DFT results

r2SCAN run on Sc2As (Pnma, No. 62) finished: closest Sc–As contact distance = 2.73 Å
r2SCAN+rVV10 run on Pb3As2Te6 (R-3m, No. 166) finished: closest As–Te contact distance = 2.88 Å, closest Pb–Te contact distance = 3.20 Å
r2SCAN run on PbCe2Si2S8 (Cc) finished: closest Si–S contact distance = 2.11 Å, closest Ce–S contact distance = 2.81 Å, closest Pb–S contact distance = 2.84 Å
r2SCAN+rVV10 run on Tl4ScCl7 (C2/m, No. 12) finished: closest Sc–Cl contact distance = 2.46 Å, closest Tl–Cl contact distance = 2.84 Å
r2SCAN run on Ta3Mo13 (Amm2, No. 38) finished: nearest-neighbour Mo–Mo distance = 2.72 Å, closest Ta–Mo contact distance = 2.75 Å
r2SCAN run on La2Ag3Ga (Imm2, No. 44) finished: closest Ag–Ga contact distance = 2.57 Å, nearest-neighbour Ag–Ag distance = 2.70 Å, closest La–Ag contact distance = 3.26 Å
r2SCAN run on CoPd2Sn6 (P21/c, No. 14) finished: closest Co–Sn contact distance = 2.54 Å, closest Pd–Sn contact distance = 2.68 Å
r2SCAN run on KPuVO5 (C2/c, No. 15) finished: closest V–O contact distance = 1.71 Å, closest Pu–O contact distance = 2.09 Å, closest K–O contact distance = 2.61 Å
r2SCAN run on FeNi5Zn4 (P4/mmm) finished: closest Fe–Ni contact distance = 2.46 Å, closest Ni–Zn contact distance = 2.48 Å
r2SCAN run on Dy2RhSi3 (P63/mmc, No. 194) finished: closest Rh–Si contact distance = 2.35 Å, nearest-neighbour Si–Si distance = 2.35 Å, closest Dy–Rh contact distance = 3.01 Å, closest Dy–Si contact distance = 3.03 Å
r2SCAN run on TaW3 (Cmmm, No. 65) finished: nearest-neighbour W–W distance = 2.72 Å, nearest-neighbour Ta–Ta distance = 2.77 Å
r2SCAN+U run on K3Na3CoF8 (R-3m, No. 166) finished: closest Co–F contact distance = 2.07 Å, closest Na–F contact distance = 2.32 Å, closest K–F contact distance = 2.59 Å
r2SCAN+rVV10 run on Cs2LiGaAs2 (Ibam, No. 72) finished: closest Ga–As contact distance = 2.54 Å, closest Li–As contact distance = 2.76 Å, closest Cs–As contact distance = 3.53 Å
r2SCAN run on Ba6SrIr (C2/c, No. 15) finished: closest Ba–Ir contact distance = 3.04 Å, closest Ba–Sr contact distance = 4.52 Å
r2SCAN run on NiAl6Si2 (P-62m, No. 189) finished: closest Ni–Al contact distance = 2.45 Å, closest Al–Si contact distance = 2.51 Å
r2SCAN run on BaY(BO3)2 (R-3, No. 148) finished: closest B–O contact distance = 1.37 Å, closest Y–O contact distance = 2.25 Å, closest Ba–O contact distance = 2.78 Å
r2SCAN run on ScIr7 (Fm-3m, No. 225) finished: nearest-neighbour Ir–Ir distance = 2.74 Å, closest Sc–Ir contact distance = 2.74 Å
r2SCAN run on HfCo2RuB (P4/mmm, No. 123) finished: closest Co–B contact distance = 1.94 Å, closest Ru–B contact distance = 2.03 Å, closest Hf–Ru contact distance = 2.75 Å
r2SCAN run on Nb2Fe5AlB2 (P4/mbm, No. 127) finished: closest Fe–B contact distance = 2.05 Å, closest Fe–Al contact distance = 2.46 Å, closest Nb–B contact distance = 2.46 Å
r2SCAN run on InAlMoO6 (P42nm, No. 102) finished: closest Mo–O contact distance = 1.88 Å, closest Al–O contact distance = 1.90 Å, closest In–O contact distance = 2.11 Å
r2SCAN run on BaLa2Mg (P4mm, No. 99) finished: closest La–Mg contact distance = 3.43 Å, nearest-neighbour La–La distance = 3.66 Å, closest Ba–Mg contact distance = 3.76 Å
r2SCAN run on Pb2MoO3F4 (Cc, No. 9) finished: closest Mo–O contact distance = 1.71 Å, closest Mo–F contact distance = 2.12 Å, closest Pb–F contact distance = 2.32 Å
r2SCAN run on LiMoFeAl (F-43m, No. 216) finished: closest Li–Al contact distance = 2.52 Å, closest Li–Mo contact distance = 2.52 Å, closest Mo–Fe contact distance = 2.52 Å
r2SCAN+U+rVV10 run on Rb2HgMnBr6 (C2/m, No. 12) finished: closest Mn–Br contact distance = 2.66 Å, closest Hg–Br contact distance = 2.73 Å, closest Rb–Br contact distance = 3.46 Å